Relaxed structures from a DFT study of an ordered monolayer of the sulfonic acid C18H38O3S (R-SO3H → RSO3* + H*, R = octadecyl, H* on a surface anion) on bare GaN(10-10)

They can include metastable forms, forms that only their symmetry keeps from distorting, and reference structures, such as a clean host or a free molecule. Many lattices were held, and may come from another functional. Learned potentials proposed many of the starting structures, and made any amorphous part.

A slab (36 C, 40 Ga, 76 H, 40 N, 6 O and 2 S atoms), relaxed in rev-vdW-DF2 with the first 40 atoms held:
200
Lattice="-13.6372 -1.5158 0 -0.3234 -6.0632 0 0 0 54" pbc="T T F"
N -5.444 -6.62 1
N -13.497 -5.104 1
N -2.652 -5.104 1
N -10.705 -3.588 1
N -7.912 -2.072 1
Ga -12.642 -6.679 1.248
Ga -9.85 -5.163 1.248
Ga -7.057 -3.647 1.248
Ga -4.265 -2.131 1.248
Ga -1.473 -0.616 1.248
Ga -4.343 -5.317 1.797
Ga -12.396 -3.802 1.797
Ga -1.551 -3.802 1.797
Ga -9.604 -2.286 1.797
Ga -6.812 -0.77 1.797
N -10.855 -6.64 1.881
N -8.063 -5.125 1.881
N -5.271 -3.609 1.881
N -13.324 -2.093 1.881
N -2.479 -2.093 1.881
N -4.051 -5.856 3.729
N -12.104 -4.341 3.729
N -1.259 -4.341 3.729
N -9.312 -2.825 3.729
N -6.519 -1.309 3.729
Ga -11.179 -6.043 3.779
Ga -0.334 -6.043 3.779
Ga -8.387 -4.527 3.779
Ga -5.595 -3.012 3.779
Ga -2.803 -1.496 3.779
N -12.261 -7.38 4.649
Ga -5.745 -6.065 4.622
N -9.469 -5.864 4.649
Ga -2.953 -4.549 4.622
N -6.677 -4.348 4.649
Ga -11.006 -3.033 4.622
Ga -0.161 -3.033 4.622
N -3.885 -2.832 4.649
Ga -8.214 -1.517 4.622
N -1.093 -1.316 4.649
Ga -12.569 -6.813 6.513
N -5.455 -6.62 6.495
Ga -9.767 -5.309 6.518
N -13.501 -5.097 6.507
N -2.652 -5.107 6.49
Ga -6.983 -3.78 6.511
N -10.7 -3.59 6.491
Ga -4.191 -2.269 6.519
N -7.91 -2.06 6.498
Ga -1.396 -0.761 6.522
Ga -7.143 -6.814 7.438
N -10.881 -6.617 7.435
Ga -4.36 -5.298 7.402
N -8.065 -5.097 7.43
Ga -12.395 -3.775 7.399
Ga -1.582 -3.782 7.403
N -5.297 -3.581 7.434
Ga -9.611 -2.262 7.403
N -13.324 -2.062 7.449
N -2.491 -2.069 7.427
N -4.044 -5.865 9.241
Ga -11.106 -6.058 9.321
Ga -8.419 -4.569 9.304
N -12.081 -4.364 9.311
N -1.264 -4.378 9.311
Ga -5.532 -2.999 9.32
N -9.302 -2.829 9.251
Ga -2.802 -1.526 9.349
Ga -0.041 -0.026 9.334
N -6.516 -1.314 9.353
Ga -0.246 -2.905 9.929
Ga -5.719 -6.029 10.142
Ga -3.036 -4.463 10.115
Ga -10.981 -3.031 10.138
Ga -8.284 -1.424 10.132
N -9.467 -5.846 10.203
N -6.678 -4.351 10.152
N -3.888 -2.814 10.204
N -11.925 -1.338 10.188
N -1.097 -1.324 10.196
H -6.835 -4.075 11.132
H -12.362 -7.135 11.177
O -2.912 -5.271 11.926
O -10.532 -3.367 12.014
O -8.3 -2.292 12.007
O -5.271 -6.071 12.053
H -3.157 -1.998 12.193
S -3.965 -5.88 12.805
S -9.568 -2.495 12.801
H -8.653 -5.315 13.086
H -1.293 -3.531 13.073
C -3.104 -1.467 13.162
H -0.984 -1.06 13.164
O -10.182 -1.272 13.265
H -7.228 -4.355 13.585
H -3.897 -1.876 13.812
C -1.731 -1.544 13.817
C -8.224 -4.71 13.905
O -4.172 -5.117 14.013
C -1.37 -3.014 14.05
C -9.121 -3.51 14.196
H -6.866 -1.209 14.185
H -13.386 -6.8 14.26
H -12.855 -4.342 14.288
H -10.099 -3.815 14.608
H -2.206 -3.513 14.574
C -13.725 -4.74 14.849
H -1.737 -1 14.78
H -6.037 -6.117 14.857
H -8.655 -2.805 14.905
C -6.992 -6.626 15.064
C -13.497 -6.212 15.192
C -8.084 -5.561 15.177
H -5.362 -2.947 15.265
H -9.06 -6.028 15.406
H -11.369 -6.127 15.553
H -11.753 -2.481 15.601
H -0.766 -5.086 15.697
H -0.143 -2.638 15.787
H -7.845 -4.9 16.035
C -12.283 -6.451 16.086
H -4.372 -1.767 16.144
C -5.299 -2.373 16.211
H -3.879 -4.698 16.267
C -6.498 -1.427 16.315
H -7.418 -2.014 16.509
C -11.805 -1.847 16.508
H -9.67 -1.775 16.84
H -10.38 -4.209 16.926
H -12.362 -5.816 16.99
H -12.716 -2.172 17.049
H -6.375 -0.772 17.201
H -2.276 -0.625 17.179
C -3.915 -4.237 17.269
H -3.014 -3.594 17.344
H -6.063 -4.017 17.389
C -5.168 -3.364 17.37
C -10.579 -2.099 17.384
C -10.42 -3.556 17.818
H -8.282 -3.464 18.132
H -0.956 -2.641 18.134
C -2.608 -6.232 18.189
H -8.922 -5.892 18.185
H -1.694 -5.608 18.249
H -4.752 -5.968 18.256
C -3.843 -5.338 18.326
H -5.172 -2.816 18.334
H -10.63 -1.452 18.28
H -11.325 -3.872 18.373
C -9.183 -3.8 18.681
C -8.998 -5.261 19.092
C -0.986 -2.171 19.137
H -13.331 -6.197 19.163
H -13.709 -3.065 19.211
H -3.132 -1.896 19.179
C -2.219 -1.272 19.246
H -3.864 -4.892 19.34
H -6.87 -5.114 19.443
H -7.168 -1.506 19.448
H -9.904 -5.613 19.625
H -9.234 -3.164 19.584
C -7.769 -5.487 19.973
C -13.36 -5.686 20.147
H -1.867 -3.874 20.142
H -12.44 -5.072 20.197
C -0.949 -3.258 20.213
H -11.771 -2.125 20.249
H -2.243 -0.81 20.253
C -7.224 -0.885 20.363
H -5.652 -3.169 20.646
H -5.087 -0.712 20.638
H -7.855 -4.87 20.888
H -8.105 -1.254 20.925
H -0.629 -5.814 21.223
H -0.987 -2.775 21.209
C -11.807 -1.607 21.228
C -5.96 -1.1 21.198
H -11.197 -7.077 21.293
C -13.336 -6.73 21.265
H -10.569 -4.147 21.382
C -5.709 -2.561 21.57
H -4.077 -4.814 21.778
H -3.57 -2.364 21.837
H -6.346 -6.554 22.12
H -6.578 -2.952 22.133
H -13.357 -6.211 22.244
C -10.621 -3.587 22.33
H -12.759 -3.239 22.276
H -9.677 -3.024 22.433
C -4.436 -2.774 22.391
C -11.827 -2.647 22.35
C -4.173 -4.244 22.721
H -10.665 -4.321 23.15
H -2.029 -4.069 23.079
H -5.057 -4.662 23.237
H -4.501 -2.19 23.33
H -11.875 -2.126 23.324
C -2.928 -4.461 23.58
H -2.758 -5.531 23.783
H -3.021 -3.945 24.55

A slab (36 C, 40 Ga, 76 H, 40 N, 6 O and 2 S atoms), relaxed in rev-vdW-DF2 with the first 40 atoms held:
200
Lattice="-2.1454 10.6106 0 -8.053 1.5158 0 0 0 54" pbc="T T F"
N -2.328 0.959 1
N -7.589 3.991 1
N -4.797 5.507 1
N -2.005 7.022 1
N -7.266 10.054 1
Ga -6.734 2.416 1.248
Ga -3.942 3.932 1.248
Ga -1.15 5.448 1.248
Ga -6.411 8.479 1.248
Ga -3.619 9.995 1.248
Ga -1.228 2.262 1.797
Ga -6.489 5.293 1.797
Ga -3.697 6.809 1.797
Ga -8.957 9.841 1.797
Ga -6.165 11.357 1.797
N -4.948 2.455 1.881
N -2.155 3.97 1.881
N -7.416 7.002 1.881
N -4.624 8.518 1.881
N -9.885 11.549 1.881
N -0.935 1.723 3.729
N -6.196 4.754 3.729
N -3.404 6.27 3.729
N -8.665 9.302 3.729
N -5.873 10.818 3.729
Ga -0.011 0.02 3.779
Ga -5.272 3.052 3.779
Ga -2.48 4.567 3.779
Ga -7.74 7.599 3.779
Ga -4.948 9.115 3.779
Ga -2.63 1.514 4.622
N -6.354 1.715 4.649
N -3.561 3.231 4.649
Ga -7.89 4.546 4.622
Ga -5.098 6.062 4.622
N -8.822 6.263 4.649
Ga -2.306 7.578 4.622
N -6.03 7.778 4.649
N -3.238 9.294 4.649
Ga -7.567 10.609 4.622
N -2.326 0.959 6.498
Ga -6.666 2.282 6.508
Ga -3.857 3.798 6.521
N -7.592 3.999 6.491
Ga -1.08 5.306 6.525
N -4.787 5.517 6.501
N -2.023 7.02 6.506
Ga -6.328 8.339 6.516
Ga -3.542 9.845 6.52
N -7.268 10.051 6.486
Ga -1.244 2.305 7.399
N -4.965 2.468 7.417
Ga -6.494 5.324 7.395
N -7.421 7.036 7.428
Ga -8.975 9.855 7.397
Ga -6.181 11.368 7.387
N -9.893 11.577 7.43
N -2.178 4.011 7.458
Ga -3.705 6.813 7.471
N -4.639 8.533 7.458
N -6.187 4.745 9.239
N -8.667 9.289 9.244
N -0.926 1.696 9.281
Ga -5.218 3.068 9.278
Ga -7.788 7.55 9.303
Ga -4.866 9.102 9.342
Ga -2.201 10.576 9.306
N -5.863 10.785 9.289
Ga -2.446 4.551 9.431
N -3.415 6.263 9.413
Ga -2.704 1.649 9.957
N -6.341 1.709 10.119
Ga -7.937 4.632 10.068
Ga -7.592 10.626 10.076
N -3.581 3.23 10.211
Ga -5.163 6.044 10.2
N -8.799 6.262 10.215
Ga -2.321 7.68 10.175
N -6.032 7.774 10.187
N -3.23 9.313 10.254
H -6.466 2.037 11.087
H -6.203 8.071 11.159
O -7.375 3.897 11.833
O -1.509 7.297 12.017
O -7.447 10.105 11.954
O -5.513 5.521 12.116
H -9.869 11.558 12.351
H -8.073 6.476 12.573
S -6.583 4.721 12.833
S -8.612 9.647 12.827
C -9.517 11.105 13.294
H -1.621 0.361 13.522
C -7.737 5.925 13.472
H -1.435 3.125 13.553
H -3.293 8.495 13.624
H -2.124 5.517 13.757
H -8.8 11.779 13.796
O -6.049 3.876 13.867
O -8.106 8.973 13.99
H -7.137 6.594 14.109
C -0.887 3.816 14.219
C -2.664 9.227 14.163
C -3.489 10.475 14.473
H -3.723 1.288 14.656
C -1.811 4.964 14.66
H -5.379 9.442 14.689
H -4.211 6.291 14.824
H -3.676 3.858 14.865
H -0.723 0.59 15.033
H -8.595 4.748 15.091
H -2.328 8.744 15.096
H -1.223 5.68 15.262
C -4.752 10.151 15.265
C -3.064 4.57 15.446
C -3.423 0.785 15.598
H -5.724 2.273 15.818
C -3.905 5.813 15.777
H -7.447 10.372 15.892
H -6.196 7.342 15.974
H -2.782 1.511 16.136
H -5.796 4.818 16.104
H -4.475 9.627 16.201
H -3.263 6.555 16.295
H -2.778 4.054 16.384
C -6.811 11.099 16.432
C -5.153 5.55 16.623
C -5.474 1.741 16.756
H -7.79 3.249 16.919
C -5.96 6.819 16.923
H -9.534 11.362 16.947
H -7.897 5.864 17.094
H -8.286 8.363 17.071
H -4.847 2.445 17.338
H -6.511 10.596 17.373
C -6.757 1.451 17.53
H -5.334 7.527 17.501
H -4.858 5.073 17.579
C -7.263 6.554 17.685
C -7.558 2.707 17.858
H -1.837 2.712 18.033
C -8.062 7.819 18.01
H -3.58 10.834 18.012
H -1.943 5.337 18.16
H -2.374 7.814 18.153
H -6.93 3.398 18.453
H -8.656 11.525 18.468
C -0.8 0.904 18.614
H -7.033 6.014 18.625
H -7.434 8.505 18.612
C -1.315 6.024 18.76
C -1.593 2.161 18.963
H -3.517 1.188 19.133
C -2.118 7.283 19.092
H -3.93 3.673 19.177
H -4.038 6.306 19.302
H -4.463 8.793 19.293
H -0.564 0.349 19.543
H -0.955 2.844 19.556
C -2.878 1.866 19.732
H -9.142 6.995 19.698
H -9.534 9.499 19.667
C -3.398 7 19.88
C -3.677 3.116 20.1
C -4.201 8.256 20.226
H -5.581 2.107 20.273
H -6.028 4.594 20.313
H -6.108 7.256 20.437
H -6.546 9.745 20.41
H -2.629 1.304 20.653
H -3.042 3.797 20.699
H -3.14 6.461 20.812
H -3.565 8.952 20.806
C -4.957 2.799 20.872
C -5.479 7.961 21.014
C -5.78 4.033 21.237
C -6.297 9.209 21.347
H -7.688 3.019 21.38
H -8.14 5.496 21.419
H -8.208 8.206 21.527
H -8.659 10.681 21.485
H -4.697 2.248 21.796
H -5.162 4.72 21.847
H -5.674 9.91 21.937
C -7.07 3.707 21.99
H -5.217 7.433 21.952
C -7.588 8.912 22.114
C -7.894 4.946 22.347
C -8.411 10.162 22.43
H -1.773 2.429 22.518
H -2.284 7.643 22.643
H -6.824 3.152 22.917
H -7.272 5.635 22.947
H -7.789 10.871 23.008
C -1.126 3.101 23.106
H -7.342 8.387 23.057
C -9.694 9.858 23.203
H -1.707 4.01 23.335
H -2.226 9.257 23.393
H -0.903 2.595 24.06
H -9.469 9.395 24.177

A slab (36 C, 40 Ga, 76 H, 40 N, 6 O and 2 S atoms), relaxed in rev-vdW-DF2 with the first 40 atoms held:
200
Lattice="-2.1454 10.6106 0 -8.053 1.5158 0 0 0 54" pbc="T T F"
N -2.328 0.959 1
N -7.589 3.991 1
N -4.797 5.507 1
N -2.005 7.022 1
N -7.266 10.054 1
Ga -6.734 2.416 1.248
Ga -3.942 3.932 1.248
Ga -1.15 5.448 1.248
Ga -6.411 8.479 1.248
Ga -3.619 9.995 1.248
Ga -1.228 2.262 1.797
Ga -6.489 5.293 1.797
Ga -3.697 6.809 1.797
Ga -8.957 9.841 1.797
Ga -6.165 11.357 1.797
N -4.948 2.455 1.881
N -2.155 3.97 1.881
N -7.416 7.002 1.881
N -4.624 8.518 1.881
N -9.885 11.549 1.881
N -0.935 1.723 3.729
N -6.196 4.754 3.729
N -3.404 6.27 3.729
N -8.665 9.302 3.729
N -5.873 10.818 3.729
Ga -0.011 0.02 3.779
Ga -5.272 3.052 3.779
Ga -2.48 4.567 3.779
Ga -7.74 7.599 3.779
Ga -4.948 9.115 3.779
Ga -2.63 1.514 4.622
N -6.354 1.715 4.649
N -3.561 3.231 4.649
Ga -7.89 4.546 4.622
Ga -5.098 6.062 4.622
N -8.822 6.263 4.649
Ga -2.306 7.578 4.622
N -6.03 7.778 4.649
N -3.238 9.294 4.649
Ga -7.567 10.609 4.622
N -2.316 0.973 6.506
Ga -6.661 2.285 6.513
Ga -3.857 3.786 6.523
N -7.608 3.99 6.501
Ga -1.083 5.305 6.513
N -4.797 5.501 6.489
N -2.01 7.026 6.495
Ga -6.333 8.336 6.518
Ga -3.541 9.859 6.517
N -7.266 10.055 6.488
Ga -4.024 0.767 7.401
N -4.967 2.475 7.428
Ga -6.506 5.309 7.396
Ga -3.719 6.827 7.398
N -7.447 7.018 7.423
N -4.631 8.543 7.415
Ga -8.966 9.87 7.388
N -9.893 11.589 7.45
Ga -1.238 2.281 7.463
N -2.158 4 7.464
N -6.184 4.745 9.238
N -5.867 10.81 9.242
Ga -5.2 3.063 9.305
N -3.392 6.233 9.3
Ga -7.679 7.592 9.3
Ga -4.947 9.09 9.333
N -8.665 9.277 9.279
Ga -2.194 10.598 9.338
N -0.935 1.72 9.406
Ga -2.51 4.499 9.359
Ga -2.4 7.72 9.928
Ga -5.167 6.17 10.08
Ga -7.559 10.609 10.098
Ga -2.735 1.573 10.179
N -6.337 1.697 10.157
N -3.574 3.231 10.236
Ga -7.833 4.565 10.184
N -8.798 6.242 10.22
N -6.039 7.802 10.153
N -3.255 9.303 10.205
H -6.473 1.963 11.143
H -8.928 6.545 11.196
O -7.042 4.159 11.998
O -5.02 5.619 11.952
O -7.303 10.169 11.956
O -3.018 0.815 12.053
H -5.105 8.557 12.239
H -4.63 3.034 12.685
S -5.993 4.892 12.836
S -6.122 10.567 12.829
C -5.256 9.066 13.205
H -3.326 10.016 13.298
H -2.937 7.554 13.406
C -4.974 3.618 13.556
H -3.219 4.885 13.661
O -6.593 5.745 13.831
H -5.961 8.466 13.808
H -2.553 2.474 13.857
C -3.961 9.385 13.944
O -6.59 11.185 14.042
H -5.629 2.999 14.19
C -3.767 4.19 14.321
C -3.197 8.119 14.325
H -9.342 10.642 14.521
H -8.856 8.192 14.585
C -2.842 3.044 14.758
H -0.442 1.712 14.868
H -0.968 4.149 14.898
H -3.85 7.452 14.92
H -4.184 9.968 14.856
C -1.931 8.445 15.113
H -4.114 4.772 15.193
H -3.415 2.338 15.382
C -1.567 3.445 15.502
C -9.183 8.723 15.504
C -0.724 2.203 15.823
H -6.89 7.254 15.791
H -7.323 9.772 15.821
H -6.491 2.165 16.035
H -1.786 6.499 16.047
H -2.211 9.006 16.027
H -6.866 4.696 16.093
H -1.356 1.468 16.363
H -1.822 3.974 16.441
C -7.958 9.046 16.359
C -7.512 3.987 16.64
C -7.136 7.81 16.715
H -4.797 6.336 16.882
H -5.228 8.823 16.851
C -6.722 2.716 16.969
H -4.392 1.176 17.132
H -4.787 3.675 17.134
H -7.75 7.118 17.324
H -8.284 9.558 17.286
C -5.846 8.135 17.464
H -7.358 2.029 17.563
H -7.787 4.496 17.585
C -5.421 2.988 17.728
C -5.03 6.892 17.813
H -3.101 7.868 17.948
H -2.69 5.384 18.012
C -4.619 1.729 18.065
H -2.691 2.707 18.204
H -4.395 10.841 18.236
H -5.652 6.207 18.421
H -6.083 8.693 18.391
C -3.735 7.197 18.562
H -5.245 1.047 18.674
H -5.652 3.535 18.664
C -3.317 2.026 18.812
C -2.942 5.946 18.933
H -9.07 8.432 19.109
C -2.507 0.777 19.165
H -8.671 5.942 19.181
H -0.589 1.764 19.353
H -2.302 9.891 19.394
H -3.585 5.27 19.529
H -3.972 7.767 19.481
H -3.548 2.583 19.742
C -1.662 6.246 19.71
H -5.285 10.695 19.754
C -1.227 1.08 19.946
C -8.923 6.513 20.096
H -6.581 5.028 20.313
H -7.015 7.517 20.258
C -2.565 10.445 20.317
H -6.568 2.358 20.508
H -8.271 10.481 20.529
H -1.916 6.818 20.624
H -1.508 4.327 20.703
H -1.485 1.638 20.867
C -7.64 6.832 20.864
H -3.201 9.758 20.91
C -7.196 1.663 21.098
C -6.822 5.596 21.234
H -4.46 4.132 21.402
H -4.91 6.606 21.362
C -8.521 11.034 21.456
H -4.471 1.439 21.617
H -6.148 9.579 21.615
H -7.896 7.391 21.785
H -7.44 4.917 21.852
H -7.459 2.209 22.026
C -5.526 5.921 21.978
H -9.143 10.344 22.06
C -7.231 11.35 22.216
C -4.703 4.682 22.332
H -2.775 5.687 22.502
C -6.399 10.112 22.551
H -2.339 0.528 22.748
H -5.324 3.992 22.933
H -5.765 6.48 22.905
C -3.416 5.007 23.088
H -7.015 9.407 23.14
H -5.333 1.279 23.151
H -2.831 4.099 23.305
C -5.118 10.438 23.317
H -4.522 9.534 23.518
H -3.636 5.503 24.047
H -5.346 10.912 24.286
